subsurface interstitial C under the stepped Mo(321) surface, 1.8 C atoms/nm², most stable site 2.15 to 4.3 Å deep by rev-vdW-DF2 → largest shift in a host atom's position 0.53 Å, deformation energy E_def of the host lattice 1.60 eV
interstitial O in the subsurface of Si-terminated C54-TiSi2(111), axes a < b < c, the most weakly bound atom of an adsorbed layer of 10.3 O atoms/nm² (7 per cell), with the others left on the surface, most stable site up to 2.15 Å deep by rev-vdW-DF2 (remark: the clean surface is partly reconstructed; metastable, as a structure with another adatom moved lies lower) → largest shift in a host atom's position caused by all oxygen atoms in the cell 1.23 Å, substrate deformation energy per supercell caused by all its O atoms 4.58 eV
saddle point for N migration into the Si-terminated (111) surface of NiSi2, 2.0 × 10¹⁴ N atoms/cm², between the preferred subsurface site in the top 2.58 Å and the preferred site 2.58–5.16 Å deep by rev-vdW-DF2 → largest shift in a host atom's position 0.48 Å, deformation energy E_def of the host lattice 1.38 eV
transition state of hydrogen in-diffusion at the (111) surface of iridium, weakest-bound atom of a 10.3 atoms/nm² H adlayer (6 per supercell), between its preferred adsorption site and its preferred subsurface site in the top 2.15 Å, others still adsorbed by rev-vdW-DF2 (remark: the saddle leads to a state with another adatom moved) → largest shift in a host atom's position caused by all hydrogen atoms in the cell 0.44 Å, substrate deformation energy per supercell caused by all its H atoms 0.89 eV
O at a subsurface interstitial site of Al-terminated θ-CuAl2(001), O coverage 5.5 atoms/nm² (4 per cell), most weakly bound atom at its most stable site 2.15–4.3 Å below the surface, the rest staying adsorbed by rev-vdW-DF2 → largest shift in a host atom's position caused by all oxygen atoms in the cell 0.66 Å, substrate deformation energy per supercell caused by all its O atoms 0.88 eV
subsurface interstitial F under the Si-terminated CoSi2(111) surface, the most weakly bound atom of an adsorbed layer of 10.1 F atoms/nm² (5 per cell), with the others left on the surface, most stable site up to 2.58 Å deep by rev-vdW-DF2 (remark: a whole plane shifted sideways, so it may depend on the slab's size; metastable, as a structure with a displaced host atom lies lower) → largest shift in a host atom's position caused by all fluorine atoms in the cell 1.37 Å, substrate deformation energy per supercell caused by all its F atoms 3.84 eV
C* on Ru(0001), C coverage 1.7 atoms/nm², lowest-energy site by rev-vdW-DF2 → largest shift in a host atom's position 0.10 Å, deformation energy E_def of the host lattice 0.23 eV
the transition state for diffusion of H into the Rh(111) surface, the most weakly bound atom of an adsorbed layer of 10.6 H atoms/nm² (6 per cell), with the others left on the surface, between its most stable site up to 2.15 Å deep and that 2.15 to 4.3 Å deep by rev-vdW-DF2 → largest shift in a host atom's position caused by all hydrogen atoms in the cell 0.12 Å, substrate deformation energy per supercell caused by all its H atoms 0.41 eV
subsurface interstitial O under the Ru/Si-terminated CsCl-type RuSi(110) surface, 1.4 O atoms/nm², lowest-energy site 2.15–4.3 Å below the surface by rev-vdW-DF2 → largest shift in a host atom's position 0.62 Å, deformation energy E_def of the host lattice 2.19 eV
H at a subsurface interstitial site of Al-terminated Al3Ta(110), most favorable subsurface site in the top 2.15 Å for the most weakly adsorbed atom at a coverage of 10.0 H atoms per nm² (7 per supercell), the rest left on the surface by rev-vdW-DF2 → largest shift in a host atom's position caused by all hydrogen atoms in the cell 0.26 Å, substrate deformation energy per supercell caused by all its H atoms 0.60 eV